Relaxed structures from a DFT study of the aqueous cleavage of the Si-N bond of Si(OH)3-NHSiH3 (a cluster model of silicon nitride) by HF2⁻; 6 further explicit waters

They can include metastable forms and fragments. Learned potentials proposed many of the starting structures.

The reactants' complex (2 F, 20 H, 1 N, 9 O and 2 Si atoms, charge -1, singlet), relaxed in B3LYP-D4 in a continuum of water:
34
pbc="F F F"
O -1.314 0.527 -0.56
Si -1.051 -1.058 -0.922
O 0.128 -1.684 0.039
O -0.616 -1.17 -2.495
N -2.516 -1.887 -0.646
Si -3.998 -1.263 0.002
F 2.489 -0.63 -0.249
F 1.552 2.388 1.868
O 2.228 1.856 -0.363
O -0.875 1.292 1.934
O 2.061 -0.912 -2.861
O 0.21 2.289 -1.956
O 0.011 -1.236 2.807
O 2.54 -0.086 2.464
H -1.168 0.83 0.389
H 1.049 -1.312 -0.06
H 0.349 -1.059 -2.705
H -2.533 -2.88 -0.883
H -4.65 -0.282 -0.905
H -3.783 -0.581 1.304
H -4.918 -2.41 0.2
H 1.916 2.137 0.637
H 1.467 2.065 -1
H 2.342 0.839 -0.35
H -0.674 0.427 2.36
H -0.001 1.758 1.928
H 2.299 -0.076 -3.289
H 2.336 -0.806 -1.917
H -0.45 1.702 -1.506
H -0.149 3.187 -1.886
H 0.931 -0.883 2.838
H -0.061 -1.542 1.877
H 2.62 -0.381 1.531
H 2.229 0.844 2.376

The products' complex (2 F, 20 H, 1 N, 9 O and 2 Si atoms, charge -1, singlet), relaxed in B3LYP-D4 in a continuum of water:
34
pbc="F F F"
O -1.38 1.838 1.946
Si -1.844 0.663 0.937
O -1.177 -0.78 1.276
O -1.659 1.115 -0.615
N 0.945 1.031 -1.252
Si 1.807 2.541 -1.172
F -3.432 0.439 1.105
F 1.273 -1.009 0.809
O 2.435 0.678 2.391
O 0.897 -2.764 -1.152
O -2.362 -0.874 -2.514
O 0.285 1.289 3.917
O -1.874 -2.806 -0.517
O 0.315 -1.203 -3.419
H -0.782 1.633 2.725
H -0.174 -0.889 1.125
H -0.682 1.162 -0.917
H 1.205 0.331 -0.542
H 1.539 3.151 0.152
H 1.289 3.42 -2.248
H 3.281 2.416 -1.338
H 0.614 -1.756 -2.661
H 3.159 0.23 2.853
H 2.044 -0.007 1.781
H -0.045 -2.97 -0.981
H 1.121 -2.127 -0.429
H -2.31 -1.638 -1.9
H -2.216 -0.105 -1.923
H 1.126 1.084 3.427
H 0.483 2.073 4.452
H -1.736 -2.173 0.223
H -2.449 -3.504 -0.169
H 0.936 0.552 -2.159
H -0.631 -1.039 -3.21

The reactants' complex (2 F, 20 H, 1 N, 9 O and 2 Si atoms, charge -1, singlet), relaxed in B3LYP-D4 in a continuum of water:
34
pbc="F F F"
O -1.205 0.086 -2.446
Si -0.382 -0.504 -1.187
O -1.317 -1.159 -0.055
O 0.765 0.507 -0.633
N 0.59 -1.9 -1.841
Si 2.04 -1.544 -2.905
F -2.271 2.136 -1.517
F -1.427 -0.256 2.268
O 0.959 0.935 2.201
O -2.597 1.996 1.156
O -0.276 3.428 1.76
O -0.057 -2.503 2.713
O 0.141 3.028 -0.979
O 1.472 -3.068 0.505
H -1.724 0.93 -2.181
H -1.367 -0.789 0.889
H 0.617 1.497 -0.789
H 0.93 -2.422 -0.977
H 2.334 -2.8 -3.621
H 3.123 -1.156 -1.985
H 1.651 -0.456 -3.819
H -0.041 -2.562 -2.317
H 0.079 0.508 2.339
H 1.124 0.756 1.254
H -2.496 1.962 0.173
H -2.228 1.158 1.509
H 0.262 2.639 2.006
H -1.17 3.036 1.611
H 0.492 -2.385 3.503
H -0.575 -1.664 2.63
H -0.799 2.823 -1.233
H 0.072 3.312 -0.036
H 0.925 -2.829 1.298
H 2.361 -2.739 0.705

An intermediate (2 F, 20 H, 1 N, 9 O and 2 Si atoms, charge -1, singlet), relaxed in B3LYP-D4 in a continuum of water:
34
pbc="F F F"
O -1.522 -0.728 0.845
Si -0.106 -0.273 1.592
O -0.091 0.102 3.224
O 1.218 0.07 0.642
N -0.679 1.612 1.362
Si 0.307 2.882 2.173
F 0.537 -2.911 -1.703
F 0.39 -1.881 1.89
O -1.571 -3.205 -0.254
O 2.574 -2 -0.431
O -2.3 0.157 -1.692
O 1.351 1.367 -1.722
O -0.046 -0.73 -3.02
O -1.105 2.655 -1.479
H -1.557 -1.681 0.568
H 0.192 -0.627 3.794
H -0.187 2.364 -1.666
H -1.64 1.662 1.722
H 0.228 4.102 1.338
H 1.706 2.431 2.275
H -0.282 3.136 3.502
H 2.873 -2.68 0.191
H -1.41 -3.945 0.349
H -0.74 -3.133 -0.812
H 2.259 1.67 -1.874
H 1.799 -2.411 -0.92
H -1.547 -0.209 -2.219
H -2.086 -0.11 -0.77
H 1.755 -0.72 0.366
H 1.345 0.959 -0.819
H 0.543 -0.035 -2.657
H 0.2 -1.563 -2.533
H -0.775 1.84 0.358
H -1.634 1.834 -1.62

An intermediate (2 F, 20 H, 1 N, 9 O and 2 Si atoms, charge -1, singlet), relaxed in B3LYP-D4 in a continuum of water:
34
pbc="F F F"
O 1.023 1.916 -1.236
Si -0.379 1.388 -0.341
O -0.878 0.373 -1.608
O 0.642 0.774 0.855
N -1.098 2.957 -0.172
Si -2.591 3.362 0.587
F -1.782 0.743 0.61
F 2.214 -2.463 1.46
O 2.914 -0.351 0.586
O 0.66 -1.751 -2.481
O 0.277 -3.268 -0.203
O -1.953 -1.927 0.941
O 2.77 -0.063 -1.978
O 0.12 -1.239 2.712
H 0.798 2.389 -2.049
H -1.733 -0.05 -1.443
H 0.257 0.19 1.547
H -0.568 3.739 -0.552
H -3.774 2.703 -0.027
H -2.632 3.075 2.045
H -2.773 4.832 0.426
H 0.889 -1.731 2.343
H 2.649 -1.337 0.95
H 2.997 -0.367 -0.429
H 0.566 -2.349 -1.699
H 0.092 -0.981 -2.242
H -0.525 -2.845 0.17
H 1.005 -3.01 0.413
H -2.85 -2.255 1.102
H -2.036 -0.961 0.777
H 2.128 -0.769 -2.24
H 2.175 0.711 -1.792
H 2.051 0.19 0.715
H -0.656 -1.628 2.258
